Computed values

## CH<sub>3</sub>CH<sub>2</sub>CH<sub>2</sub>CH<sub>2</sub> on a NiSi(010) surface terminated by both Ni and Si atoms (indexed with b < a < c)
RPBE//rev-vdW-DF2 results
remark: the same calculation in rev-vdW-DF2 missed its lab check
ΔE<sub>f</sub> [CH<sub>4</sub>(g)/H<sub>2</sub>(g) reference]: 2.71 eV

## O_i in a-InGaZnO<sub>4</sub> (quench rate 3 K/ps), at a site where it rests at charge 0 as a peroxide ion, with O bonded to Zn at 1.97 Å, Ga at 2.11 Å, In at 2.29 Å, and O bonded to Zn at 2.08 Å, Zn at 2.14 Å, Fermi level at the conduction band minimum, against ½O2
HSE06 (relaxed in HSE06) results
remark: a learned potential made the glass; not checked against measurements, and a related check on crystals missed; one site in one model; includes a lasting rearrangement of the glass
formation energy in charge state 0: 1.12 eV

## F on O's site in amorphous In-Zn oxide (In:Zn = 1:5), at an O site originally bonded to Zn at 1.94 Å, Zn at 1.94 Å, Zn at 2.03 Å, Zn at 2.14 Å, Fermi level at the conduction band minimum, against ½F2 and ½O2
HISS results
remark: a learned potential made the glass; not checked against measurements; one site in one model
formation energy in charge state +1: -1.34 eV
formation energy in charge state -1: -0.47 eV

## NH<sub>2</sub>NH on Ru(0001) in the presence of preadsorbed acac (1.9 ligands/nm²), 1.59 nm² cell, acac: acetylacetonate
optB88-vdW//rev-vdW-DF2 results
remark: the same calculation in rev-vdW-DF2 missed its lab check on clean surfaces
ΔE<sub>f</sub> [NH<sub>3</sub>(g)/H<sub>2</sub>(g) reference]: 0.20 eV

## Si(CH3)(N(CH3)2) adsorbed on Mo(110)
r²SCAN+rVV10//rev-vdW-DF2 results
remark: the same calculation in rev-vdW-DF2 missed its lab check
E<sub>f</sub> (vs. CH<sub>4</sub>(g), SiH<sub>4</sub>(g), NH<sub>3</sub>(g), H<sub>2</sub>(g)): -0.17 eV

## atomic H adsorbed on Ir(111) precovered with 5.0 P per nm², 1.61 nm² cell
rev-vdW-DF2 results
remark: this method missed its lab check on clean surfaces
formation energy w.r.t. H<sub>2</sub> gas: -0.40 eV

## CHCHCHC adsorbed on the Cu (111) facet
rev-vdW-DF2 results
remark: this method missed its lab check
ΔE<sub>f</sub> [CH<sub>4</sub>(g)/H<sub>2</sub>(g) reference]: 6.36 eV

## Mo(HCl)NCl₂* on the Mo/N-terminated β-Mo₂N(001) surface
rev-vdW-DF2 results
remark: this method missed its lab check; a bond is so stretched that an adsorbate may be little more than its pieces
reaction energy to form it from solid molybdenum and gaseous HCl, NH<sub>3</sub> and H<sub>2</sub>: -3.41 eV

## an N vacancy near the interface of Si3N4 on the polar faces of Al0.25Ga0.75N, 3.7 Å into the amorphous Si3N4 from interface 2, the N face, (000-1), of Al0.25Ga0.75N against Si3N4, at a site bonded to 3 Si, Fermi level at the VBM of Al0.25Ga0.75N, against N2 molecules
HISS results
remark: one site in one model; includes a wider rearrangement of the stack; the carrier is trapped on other atoms nearby; not converged with the cell's size; not checked against measurements
defect formation energy in charge state 0: 1.30 eV

## SiF<sub>2</sub>N(CH<sub>3</sub>)<sub>2</sub> adsorbed on Si-terminated t-MoSi<sub>2</sub>(112)
optB88-vdW//rev-vdW-DF2 results
remark: the same calculation in rev-vdW-DF2 missed its lab check
formation energy referenced to gas-phase CH<sub>4</sub>, NH<sub>3</sub>, SiH<sub>4</sub>, HF and H<sub>2</sub>: -2.88 eV

## Al(CH<sub>3</sub>)<sub>3</sub>Cl adsorbed on the Rh (111) facet
r²SCAN+rVV10//rev-vdW-DF2 results
remark: the same calculation in rev-vdW-DF2 missed its lab check; a pose with a barely broken bond is lower; some starts fell apart, so it may be short-lived; the slab's lower magnetic state isn't used
reaction energy to form it from solid aluminum and gaseous CH<sub>4</sub>, HCl and H<sub>2</sub>: -0.45 eV

## cyclo[C(CH2CH3)(Si)CHCHCHCH] adsorbed on Si-terminated CoSi2(111)
RPBE//rev-vdW-DF2 results
remark: the same calculation in rev-vdW-DF2 missed its lab check
energy of formation from CH<sub>4</sub>(g), SiH<sub>4</sub>(g) and H<sub>2</sub>(g): 7.81 eV

## Ta((CH3)3CN)(HN(CH3)2)(N(CH3)2)2(NH2) adsorbed on N-terminated ε-TaN(10-11)
RPBE//rev-vdW-DF2 results
remark: the same calculation in rev-vdW-DF2 missed its lab check
reaction energy to form it from solid tantalum and gaseous CH<sub>4</sub>, NH<sub>3</sub> and H<sub>2</sub>: 8.88 eV

## atomic Ni adsorbed on Al/Ni-terminated NiAl(110) precovered with 2.1 I per nm², 0.94 nm² cell
r²SCAN+rVV10//rev-vdW-DF2 results
remark: the same calculation in rev-vdW-DF2 missed its lab check on clean surfaces
E<sub>f</sub> vs. bulk Ni: 0.84 eV
weakening of adsorption relative to the clean surface (positive if weaker): -0.36 eV

## CH3C(C)CH2 adsorbed on Al-terminated Al3Ti(110)
r²SCAN+rVV10//rev-vdW-DF2 results
remark: the same calculation in rev-vdW-DF2 missed its lab check
ΔE<sub>f</sub> [CH<sub>4</sub>(g)/H<sub>2</sub>(g) reference]: 4.34 eV

## O_i in a-In-Ga-Zn-O (In:Ga:Zn = 2:1:3), at a site where it rests at charge 0 as a peroxide ion, with O bonded to In at 2.15 Å, In at 2.27 Å, and O bonded to Zn at 1.93 Å, Zn at 2.07 Å, Fermi level at the conduction band minimum, against ½O2
hybrid DFT (HSE06) results
remark: a learned potential made the glass; not checked against measurements, and a related check on crystals missed; one site in one model
formation energy in charge state 0: 0.64 eV
formation energy in charge state -2: -0.43 eV

## CH<sub>3</sub>NH* on the Ni-terminated δ-Ni<sub>2</sub>Si(100) surface (axes b < a < c)
rev-vdW-DF2 results
remark: this method missed its lab check
energy of formation from CH<sub>4</sub>(g), NH<sub>3</sub>(g) and H<sub>2</sub>(g): 0.06 eV

## SiFCH<sub>3</sub> on Co/Si-terminated CoSi(100)
optB88-vdW//rev-vdW-DF2 results
remark: the same calculation in rev-vdW-DF2 missed its lab check
E<sub>f</sub> (vs. CH<sub>4</sub>(g), SiH<sub>4</sub>(g), HF(g), H<sub>2</sub>(g)): -1.76 eV

## AlCp adsorbed on Al-terminated θ-CuAl2(001)
optB88-vdW//rev-vdW-DF2 results
remark: the same calculation in rev-vdW-DF2 missed its lab check
formation energy (against AlCp(g)): -1.28 eV
reaction energy of formation from solid aluminum, gaseous CH<sub>4</sub> and gaseous H<sub>2</sub>: 5.30 eV

## NH2 adsorbed on Al-terminated Al3Ta(110)
r²SCAN+rVV10//rev-vdW-DF2 results
remark: the same calculation in rev-vdW-DF2 missed its lab check
ΔE<sub>f</sub> [NH<sub>3</sub>(g)/H<sub>2</sub>(g) reference]: -1.26 eV

## chain-C6 adsorbed on Si-terminated C54-TiSi2(111), chain-C6: a chain of bare carbon atoms
RPBE//rev-vdW-DF2 results
remark: the same calculation in rev-vdW-DF2 missed its lab check; the surface itself rearranges
ΔE<sub>f</sub> [CH<sub>4</sub>(g)/H<sub>2</sub>(g) reference]: 11.86 eV

## hole-induced peroxide defect (self-trapped holes, net charge +2) in amorphous In-Ga-Zn oxide of atomic ratio In:Ga:Zn = 3:1:2, on atoms within a few Å of an O site at the top of the valence band, originally bonded to Zn at 1.93 Å, Zn at 1.95 Å, Zn at 2.12 Å, In at 2.22 Å, Fermi level at the conduction band minimum, against the perfect film
HISS results
remark: a learned potential made the glass; not checked against measurements, and a related check on crystals missed; one site in one model
formation energy in charge state +2: 3.62 eV

## substitutional nitrogen impurity (N_O) in an amorphous oxide of In and Zn in the atomic ratio 1:1, at an O site originally bonded to In at 2.08 Å, In at 2.09 Å, In at 2.26 Å, In at 2.33 Å, Fermi level at the conduction band minimum, against ½N2 and ½O2
hybrid DFT (HSE06) results
remark: a learned potential made the glass; not checked against measurements, and a related check on crystals missed; one site in one model; includes a lasting rearrangement of the glass
formation energy in charge state -1: 4.52 eV

## hole-induced peroxide defect (self-trapped holes, net charge +2) in amorphous In-Ga-Zn oxide of atomic ratio In:Ga:Zn = 2:1:2, on atoms within a few Å of an O site at the top of the valence band, originally bonded to Ga at 1.90 Å, Zn at 1.94 Å, Zn at 2.04 Å, In at 2.11 Å, Fermi level at the conduction band minimum, against the perfect film
hybrid DFT (HSE06) results
remark: a learned potential made the glass; not checked against measurements, and a related check on crystals missed; one site in one model; includes a lasting rearrangement of the glass
formation energy in charge state +2: 3.22 eV